{"compound": "C₇H₁₇Cl₃NOTa", "space_group": "P1̄", "method": "r2SCAN with spin–orbit coupling", "r2SCAN gap with the coupling [eV]": 3.29}
{"compound": "Au₃Pd₂Sr", "space_group": "P6/mmm", "method": "r²SCAN", "mean Bader basin volume (Sr) [Å³]": 18.6, "mean Bader basin volume (Pd) [Å³]": 18.6, "mean Bader basin volume (Au) [Å³]": 21.7}
{"compound": "BaRh12B6", "space_group": "R-3m", "method": "r²SCAN", "states at the Fermi level per eV per atom of its element (Ba 5d)": 0.21, "states at the Fermi level per eV per atom of its element (Rh 4d)": 1.08, "states at the Fermi level per eV per atom of its element (B 2p)": 0.14}
{"compound": "HfVSe4", "space_group": "C2/m", "method": "r2SCAN+rVV10", "field gradient Vzz (Hf) [×10²¹ V/m²]": -10.9, "field gradient's asymmetry (Hf)": 0.70, "quadrupole coupling size (Hf) [MHz]": 889, "highest NQR line (Hf) [MHz]": 181, "field gradient Vzz (V) [×10²¹ V/m²]": 2.70, "field gradient's asymmetry (V)": 0.90}